First-principles data

Crystal  Symmetry  Case  Functional  Remark  Result
amorphous InGaZnO4 (cooled at 3 K/ps)  -  O atom (bonded to 3 In and 1 Ga; 2.59 Å from the defect) at an O vacancy with one H 3.6 Å away (charge -1; as H on metal; the missing O was bonded to 2 In and 1 Zn; the metals nearest to the vacant site are Zn at 1.4 Å, Ga at 1.5 Å, In at 2.4 Å, Zn at 2.9 Å and Zn at 3.5 Å)  DFT (r2SCAN)  not checked against measurements; a learned potential made the glass; metals trap two of the electrons, and in HSE06 such forms are almost never as stable as charge +1; without the cell's charged background, about 0.2 eV higher per unit of positive charge; with the core hole its sign may differ  initial-state ΔBE(O 1s) vs. the O mean in the defect-free film 0.07 eV; defect-induced initial-state shift in the O 1s binding energy of the same atom -0.24 eV
polar orthorhombic ZrO₂ (space group 29) with cation-site Y at 12.5% and compensating O vacancies on 3.12% of the O sublattice  -  coherent with the (001) plane of the polar phase at +2% biaxial strain, in its own most stable orientation, one SQS supercell (Zr₂₈Y₄O₆₂)  r2SCAN+rVV10  -  mean Y charge state from Bader partitioning, positive for electron loss 2.26 e; mean Zr charge state from Bader partitioning, positive for electron loss 2.68 e; mean O charge state from Bader partitioning, positive for electron loss -1.35 e
Si3Ge (P-4m2) with Pb on 1.04% of the Si sites (3.8×10²⁰ cm⁻³)  -  ordered alloy, periodic array of neutral dopants, site beside 2 Si and 2 Ge, at the undoped r2SCAN lattice, site symmetry mm2, no spin-orbit coupling  DFT (r2SCAN)  not checked against measurements; another form is close in energy, and other methods may prefer it  CB group velocity divided by that of the pristine host, corrected for supercell folding and taken at the level one electron per impurity atom would reach 0.99; spectral weight of the unfolded conduction band at the hypothetical E_F for n = N_dopant 98 %; fraction of conduction-band weight on lead at the level one electron per dopant would fill to 0.7 %; projected weight of the undoped conduction band on the atom to be replaced, at the level one electron per dopant would reach 0.7 %
amorphous indium gallium zinc oxide with an atomic ratio of In:Ga:Zn = 1:2:1  -  O atom (bonded to 1 In and 2 Ga; 3.30 Å from the defect) at an O vacancy with one H 3.5 Å away (charge -1; as H on metal; the missing O was bonded to 1 In and 2 Ga; the metals nearest to the vacant site are In at 1.5 Å, Ga at 1.7 Å, In at 2.6 Å, Ga at 2.9 Å and Ga at 3.2 Å)  DFT (r2SCAN)  not checked against measurements; a learned potential made the glass; metals trap two of the electrons, and in HSE06 such forms are almost never as stable as charge +1; without the cell's charged background, about 0.2 eV higher per unit of positive charge; with the core hole its sign may differ  initial-state ΔBE(O 1s) vs. the O mean in the defect-free film -0.02 eV; defect-induced initial-state shift in the O 1s binding energy of the same atom -0.36 eV
monoclinic ZrO₂  P2₁/c  defect pair of the oxygen vacancy and substitutional strontium on the zirconium site, charge -1, spin 1/2, on the O site with 3 Zr at a mean 2.09 Å, about C1 symmetry, nucleus: Zr with 6 O at 2.07 to 2.18 Å, with the most spin  PBEsol on HSE06 geometries  hardly checked against measurements for such a metal; much of the isotropic part may be the PAW potential's error; the isotropic part is numerically unsure by about 3 MHz; the orbital term is left out, and may be large; the isotropic part lacks core polarization  a_iso(⁹¹Zr) -115 MHz
α-Al2O3  R-3c  Ca on Al's site next to La on Al's site, charge 0, spin 1/2, about C1 symmetry, nucleus: Al with 6 O at 1.86 to 1.99 Å, 1.86 Å from the atom with the most spin  DD-PBE0 on HSE06 geometries  the isotropic part lacks core polarization  ²⁷Al isotropic hyperfine coupling constant -12.4 MHz; ²⁷Al dipolar hyperfine coupling b (A_∥ = a_iso + 2b) 0.70 MHz
amorphous indium gallium zinc oxide with an atomic ratio of In:Ga:Zn = 4:1:1  -  O atom (bonded to 1 In, 2 Ga and 1 Zn at 1.89 to 2.44 Å), melt-quench model no. 6, without defects  r2SCAN with semicore states  such values missed their lab check; a learned potential made the glass  C_Q (e²qQ/h) of ¹⁷O 1.78 MHz
Hf_i in amorphous Ru₄₆W₂₈N₂₆  -  starting positions at the largest voids, after relaxation, mean over sites  RPBE on r2SCAN geometries  not checked against measurements; a learned potential made the glass  formation energy in the Hf-rich limit (bulk Hf reference) -1.59 eV